We ran HISS on hydrogen interstitial near the heterointerface of an amorphous SiO2 film on amorphous InGaZnO4 (host a-SiO2, depth from interface 2: 6.0 Å, bonded neighbors: 1 O at q = +1, 1 Si at q = -1) (remark: one site in one model; one charge is only metastable; its depth differs with its charge; the same calculation in HSE06 missed its lab check) and found that its trap energy E_T − E_V for the +1/0 transition, with respect to the a-InGaZnO4 valence band is 6.79 eV, its trap energy E_T − E_V for the +1/-1 transition, with respect to the a-InGaZnO4 valence band is 5.28 eV and its trap energy E_T − E_V for the 0/-1 transition, with respect to the a-InGaZnO4 valence band is 3.77 eV.